First-principles data

[r2SCAN-D4//PBE0-D3(BJ)] the gas-phase reaction GaMe3(NH3) → GaMe3 + NH3 (remark: this method missed its lab check): bond dissociation enthalpy, ΔH_298 = 68.5 kJ mol⁻¹
[CCSD(T)//PBE0-D3(BJ)] gas-phase reaction BCl2(NHMe) → BCl2 + NHMe (remark: not checked against measurements): bond dissociation enthalpy, ΔH_298 = 544.3 kJ mol⁻¹
[ωB97M(2)//PBE0-D3(BJ)] gas-phase reaction Bi(OtBu)3 → Bi(OtBu)2 + OtBu (remark: not checked against measurements): bond dissociation enthalpy, ΔH_298 = 283.8 kJ mol⁻¹
[ωB97M(2)//PBE0-D3(BJ)] gas-phase reaction Cu(hfac)2(NMe3) → Cu(hfac)2 + NMe3, hfac: hexafluoroacetylacetonato (remark: this method missed its lab check): bond dissociation enthalpy, ΔH_298 = 84.5 kJ mol⁻¹
[CCSD(T)//PBE0-D3(BJ)] gas-phase reaction ZrI3 → ZrI2 + I (remark: not checked against measurements; a ground state's spin is unsure): bond dissociation enthalpy, ΔH_298 = 363.6 kJ mol⁻¹
[ωB97M(2)//PBE0-D3(BJ)] gas-phase reaction La(acnac)3 → La(acnac)2 + acnac, acnac: 4-methylamino-3-penten-2-onato (remark: not checked against measurements; the functionals disagree widely): bond dissociation enthalpy, ΔH_298 = 489.8 kJ mol⁻¹
[r2SCAN-D4//PBE0-D3(BJ)] the gas-phase reaction Mn(SiH3)(CO)5 → Mn(CO)5 + SiH3 (remark: not checked against measurements): bond dissociation enthalpy, ΔH_298 = 241.8 kJ mol⁻¹
[ωB97M(2)//PBE0-D3(BJ)] gas-phase reaction WOCl4(NHMe2) → WOCl4 + HNMe2 (remark: this method missed its lab check): bond dissociation enthalpy, ΔH_298 = 111.3 kJ mol⁻¹